Calculated properties

Calculations on FeGe(BO3)2 (P-1) (at 300 K) with r²SCAN+U yield a median free path of the heat carriers of 42 nm, a median group velocity vg of the heat carriers of 4.4 km s⁻¹ and a median lifetime of heat-carrying phonons of 9.0 ps.